First-principles data

hybrid DFT (HSE06) gives an O-vacancy defect close to the HfO$_2$-on-GaAs(001) interface (GaAs termination: Ga) (1.1 Å into the amorphous HfO2 from interface 2, the lower cation-terminated (001) face of GaAs against HfO2, at a site bonded to 1 Ga + 2 Hf) (remark: one site in one model; this method missed its lab check) an isotropic Ga-69 hyperfine coupling of the atom with the most spin (charge state +1) of 1117.5 MHz.